Computed values

According to HSE06 on r²SCAN geometries, an O atom (neighbours Zn at 1.94 Å (which has 3 O), Zn at 1.97 Å (4 O), Zn at 2.05 Å (4 O), Zn at 2.14 Å (4 O); 2.52 Å from the defect) at interstitial H (charge 0; as H on metal; nearest metals Zn at 1.7 Å, Zn at 1.7 Å, Zn at 2.4 Å, Ga at 3.0 Å and Ga at 3.3 Å) in amorphous Ga-Zn oxide (Ga:Zn = 1:5) (remark: a learned potential made the glass; this form is never the stable one in HSE06) has a one-third of the trace of the ¹⁷O hyperfine tensor of -33.5 MHz, a smallest-magnitude principal value of the ¹⁷O hyperfine tensor of -2.4 MHz, a ¹⁷O hyperfine coupling Ayy (intermediate-magnitude principal value) of -3.0 MHz and a principal value of A(¹⁷O) with the largest magnitude of -94.9 MHz. According to r²SCAN + harmonic transition-state theory, an excess chlorine atom in a-MoN (average over simulation cells, without tunneling correction) (remark: not checked against measurements; a site's energy may be too low, if the glass itself settled; a most stable site has a host atom moved to another place, and a lower one may have been missed; mostly host atoms move at a saddle, so the prefactor is poor; the glass itself settled at a site, which makes this unsure; leaves out a cell with no converged saddle; for H in metallic glasses such barriers are mostly above the measured ones; a learned potential made the glass; may be off by several orders of magnitude) has a base-10 logarithm of the diffusivity in m²/s at 25 °C of -87.2, a base-10 logarithm of the diffusivity in m²/s at 100 °C of -71.2 and a base-10 logarithm of the diffusivity in m²/s at 400 °C of -42.8. According to RPBE on rescaled r²SCAN geometries, N migration by the interstitial mechanism in Nb (Im-3m) (remark: the same calculation in r2SCAN missed its lab check on diffusivities) has a 3D migration energy barrier Em without zero-point correction of 1.33 eV and a migration energy Em for three-dimensional diffusion including r2SCAN ZPE of 1.30 eV. According to hybrid DFT (HSE06), F_i in a-In-Zn-O (In:Zn = 2:1) (fluoride site at q = -1, F–In bond lengths 2.13, 2.23 and 2.44 Å, EF at the CBM, referenced to ½F2) (remark: a learned potential made the glass; not checked against measurements; one site in one model) has a formation energy in charge state -1 of -2.90 eV.